First-principles data

Within PBE+D3(BJ), Ga3PAs2 (Cm, monoclinic) (Cm order) (remark: doubtful: it includes the strain energy of another functional's geometry) is found to have an E − E(Imm2 ordering) of 2.202 meV atom⁻¹. ZrTaNbN3 (C2/m, monoclinic) was studied in LDA (remark: doubtful: it includes the strain energy of another functional's geometry), where its E − E(Imm2 ordering) equals -4.622 meV atom⁻¹. Within PBE+D3, Cd2ZnTe3 (Cm, monoclinic) (Cm order) (remark: doubtful: it includes the strain energy of another functional's geometry) is found to have an E − E(Imm2 ordering) of 4.753 meV atom⁻¹. Within CHGNet 0.3.0+D3(BJ) (machine-learned potential), ordered Ba0.5Sr0.5ZrO3 (P4/mmm, tetragonal) (P4/mmm order with 67% unlike pairs) (remark: doubtful: the cells may differ in a second way, such as a distortion that only some of them made, so their differences needn't come from the stated change) is found to have an E − E(Imm2 ordering) of 15.94 meV atom⁻¹.